SrMg5 [No. 191], Ba on the Sr site (Ba_Sr), 1 of 12 replaced | HSE06 hybrid DFT | substitution energy -0.13 eV